DFT results

With HISS, we obtain for the (11-20) surface of ilmenite-type ZnSiO3 (R-3) (9.5 Å film) an ionization potential of 8.94 eV.
Calculations on LaScAl4 (F-43m) with GGA-PBEsol yield a density of states within about 0.4 eV of the Fermi level of 0.616 states/eV per atom.
With r2SCAN+rVV10, we obtain for the rhombohedral HKS (11-20) surface (R3m) (film 12.3 angstroms in thickness) an ionization potential of 5.04 eV.
Calculations on a neutral missing Ru atom (V_Ru) in tetragonal Fe2RuZr3 (P4/mmm) (24-atom simulation cell) with GGA-PBEsol yield a density of states within about 0.4 eV of the Fermi level of 0.669 states/eV per atom, a spin polarisation near the Fermi level of 11.41 %, a net spin moment of the cell of 1.514 μB and a largest spin moment on one atom of 0.443 μB.
With rVV10, we obtain for a Li dopant on a Sn site (Li_Sn) in monoclinic Nb2S8SnTi (C2) (site fraction 1/4) a density of states within about 0.4 eV of the Fermi level of 0.295 states/eV per atom.
With GGA-PBEsol, we obtain for the rhombohedral AlBN2 (11-20) surface (R3m) (film 4.3 angstroms in thickness) an ionization potential of 4.82 eV.
With r²SCAN, we obtain for Au2Cu3InSn6 (P-3m1) a lattice constant a of 4.321 Å and a lattice constant c of 16.00 Å.
Calculations on a neutral Se self-interstitial (Se_i) in monoclinic Cd3PbSe2Te2 (Pm) (32-atom cell, chemical potentials of the pure elements) with vdW-DF-cx (remark: doubtful: it includes the strain energy of another functional's geometry) yield a formation energy of 0.52 eV.
With r²SCAN, we obtain for a Br dopant on an O site (Br_O) in rhombohedral BBe2F2FrO3 (R32) (site fraction 1/12) a lattice constant a of 4.588 Å, a lattice constant c of 23.18 Å, a mean distance from the doped site to its nearest neighbour of 1.938 Å and a change in volume per atom of 10.73 %.
With r2SCAN+D4, we obtain for a neutral Cd interstitial in Cd2In2O5 (R3m) (36-atom cell, from the pure elements) a formation energy of 2.28 eV.
Calculations on a neutral missing S atom (V_S) (site 2 of 2) in monoclinic AgNiS4 (P2/c) (24-atom cell, chemical potentials of the pure elements) with PET-OMat-S (machine-learned potential) yield a formation energy of 0.59 eV.
Calculations on Cd substituting for Sc in ScBi2InO6 (R3) (25% Cd) with GW (G0W0 from r2SCAN) yield a calculated widest gap near the Fermi level of 2.500 eV and a calculated gap between filled and empty levels of 1.296 eV.
Calculations on a neutral missing Al atom (V_Al) in tetragonal AlPt2Ti (P4/mmm) (32-atom cell, chemical potentials of the pure elements) with HSE06 (remark: doubtful: it includes the strain energy of another functional's geometry) yield a formation energy of 1.25 eV.
With LDA, we obtain for a neutral missing O atom (V_O) (site 2 of 3) in orthorhombic Hf2O6PbSr (Imm2) (30-atom cell, chemical potentials of the pure elements) a formation energy of 6.48 eV.
Calculations on a neutral Cs vacancy (site 1 of 2) in Cs2AcLaS4 (P2/m) (32-atom cell) with HLE17 yield a net spin moment of the cell of 1.021 μB and a largest spin moment on one atom of 0.108 μB.
With HSE06, we obtain for triclinic O14P4SrV2 (P-1) a calculated gap between filled and empty levels of 3.146 eV and a largest spin moment on one atom of 1.648 μB.
With LDA, we obtain for tetragonal ordered KIn0.5Ga0.5Te2 (I-4) (remark: doubtful: it relaxed to a cell whose proportions differ from the given one's by over 8%) a highest zone-centre vibration of the computed cell of 220.0 cm⁻¹.
Calculations on a neutral missing Ga atom (Va_Ga) (10-fold site) in orthorhombic Ga3V5 (Fmmm) (32-atom simulation cell) with r²SCAN yield a density of states within about 0.4 eV of the Fermi level of 0.683 states/eV per atom.
With PET-OMat-S (machine-learned potential), we obtain for BaIrAs2 (Cmcm) a volume of 23.4 Å³ per atom.
With GGA-PBEsol, we obtain for the rhombohedral Br6Li2RbSb (11-20) surface (R-3) (film 10.3 angstroms in thickness) an electron affinity of 3.84 eV.
With SOGGA, we obtain for rhombohedral AlFe3Ga (R-3m) (remark: doubtful: it includes the strain energy of another functional's geometry) a formation energy of -0.16 eV per atom.
With PET-MAD-S 1.6 (machine-learned potential), we obtain for Sr6AsP2At3 (C2/m) a bulk modulus of 26 GPa.
With GGA-PBEsol, we obtain for Hf4MoC3N2 (R-3m) a density of states within about 0.4 eV of the Fermi level of 0.259 states/eV per atom.
With r2SCAN+rVV10, we obtain for Fe substituting for Ni in Ir2CoNiAl4 (P4/mmm) (1 in 4) a density of states within about 0.4 eV of the Fermi level of 0.265 states/eV per atom, a spin polarisation near the Fermi level of 31.34 %, a net spin moment of the cell of 3.561 μB and a largest spin moment on one atom of 1.002 μB.
With HISS, we obtain for orthorhombic AgSr2 (Pnma) a calculated band gap of 0.00 eV.
With r²SCAN, we obtain for I substituting for Se (site 3 of 5) in Ge8SSe7 (Pm) (1 in 14) (remark: doubtful: it includes the strain energy of another functional's geometry) a substitution energy of 1.30 eV.
With r²SCAN, we obtain for Cs2TcFCl5 (I4mm) a formation energy of -1.72 eV per atom.
Calculations on a B dopant on a C site (B_C) in antiperovskite CNi3Zn (site fraction 1/8) with HSE12s yield a density of states within about 0.4 eV of the Fermi level of 0.496 states/eV per atom.
Calculations on cubic Cl6Fr2Ta (Fm-3m) with r²SCAN yield a volume of 32.6 Å³ per atom.
With GGA-PBEsol, we obtain for the scheelite O4SrW (101) surface (I4_1/a) (film 4.9 angstroms in thickness) an ionization potential of 7.00 eV.
Calculations on monoclinic Co4MoNb3Si4 (Pm) with PET-OMat-S (machine-learned potential) yield a formation energy of -0.67 eV per atom.
With GGA-PBEsol, we obtain for an Al dopant on a Ge site (Al_Ge) in trigonal Ga3Ge2IrMg3 (P31m) (site fraction 1/6) a density of states within about 0.4 eV of the Fermi level of 0.317 states/eV per atom.